Calculated properties

Calculations on a nearest-neighbor C_{N}–S_{N} pair in wurtzite AlN (charge +1, spin 1/2, about Cs symmetry, nucleus: Al with 3 N at 1.88 to 1.90 Å and 1 C at 1.94 Å, 1.94 Å from the atom with the most spin, mean of 2 alike) with DD-PBE0 on HSE06 geometries (remark: the isotropic part lacks core polarization) yield an isotropic ²⁷Al hyperfine coupling a of -26.9 MHz and an axial ²⁷Al hyperfine coupling b (A∥ = a + 2b) of 0.43 MHz.
Calculations on a nearest-neighbor F_{O}–Ge_{Al} pair in α-Al₂O₃ (R3̄c) (charge +1, spin 1/2, about C1 symmetry, nucleus: Al with 6 O at 1.86 to 1.97 Å, 3.55 Å from the atom with the most spin) with DD-PBE0 on HSE06 geometries (remark: this charge is never the stable one; the isotropic part lacks core polarization) yield an isotropic ²⁷Al hyperfine coupling a of 7.35 MHz and an axial ²⁷Al hyperfine coupling b (A∥ = a + 2b) of 0.89 MHz.